Calculations on a neutral N vacancy (next to 4 In and 2 Y) in YInN2 [P4/mmm] (32-atom cell, from the pure elements) with PBEsol yield an E_form of 1.31 eV.
With r2SCAN, we obtain for a neutral Al vacancy (VAl) in rhombohedral perovskite AlLaO₃ (40-atom supercell, referenced to the pure elements) (remark: doubtful: it includes the strain energy of another functional's geometry) an E_form of 13.48 eV.
Calculations on a neutral Ge vacancy (site 2 of 3) in a sheet of GeP (36-atom cell, Ge-rich) with SevenNet-0 (machine-learned potential) yield an E_form of 2.51 eV.
With rVV10, we obtain for the neutral Mo self-interstitial (Moᵢ) in MoNbTe₄ [P-6m2] (24-atom supercell, referenced to the pure elements) an E_form of 1.82 eV.
With optB88-vdW, we obtain for a neutral Cu vacancy in AgCuIn4 [I422] (24-atom cell, from the pure elements) (remark: doubtful: it includes the strain energy of another functional's geometry) an E_form of 0.04 eV.
With MACE-MPA-0 (machine-learned potential), we obtain for the neutral Al self-interstitial (Alᵢ) in Al₄GaAs₅ [Cm] (30-atom supercell, referenced to the pure elements) an E_form of 2.02 eV.
Calculations on a neutral Sc vacancy (site 2 of 2) in Sc3InN4 [R-3m] (32-atom cell, from the pure elements) with SevenNet-0 (machine-learned potential) yield an E_form of 7.10 eV.
Calculations on a neutral Si-on-Os antisite (SiOs) in B20 OsSi (32-atom supercell, Os-rich conditions) with r2SCAN (remark: doubtful: it includes the strain energy of another functional's geometry) yield an E_form of 3.46 eV.
With rev-vdW-DF2, we obtain for a neutral Mo-on-Se antisite (MoSe) in MoWSeTe₃ [P3m1] (24-atom supercell, referenced to the pure elements) an E_form of 4.81 eV.
Calculations on a neutral Zr-on-Hf antisite (ZrHf) (site 3 of 4) in ZrHf₂Mg [Pmm2] (24-atom supercell, referenced to the pure elements) with SevenNet-l3i5 (machine-learned potential) yield an E_form of -0.01 eV.
Calculations on a neutral H interstitial defect (Hᵢ) in gray selenium (Se) (27-atom supercell, referenced to the pure elements) with LDA (remark: doubtful: it includes the strain energy of another functional's geometry) yield an E_form of 0.50 eV.
With PBE, we obtain for a neutral Cu interstitial defect (Cuᵢ) in AlGa₂As₃ [I-4m2] (in-plane strain: +1% biaxial, plane: (001), cell size: 30 atoms, μ_i = μ_i(pure element)) an E_form of 1.72 eV.